First-principles data

crystal; space group; system; theory; mean density of states in a window of roughly ±0.4 eV centred on EF [states/eV per atom]; spin polarisation of the electronic states near the Fermi level [%]; max. atomic spin moment ms [μB]; strain energy Es [meV per atom]; avg. in-plane stress (+ = tension) [GPa]
orthorhombic MgNiGaO₄; Imma; +0.5% (100) biaxial strain; PBEsol; 0.247; 60.64; 0.727; 0.449; 1.702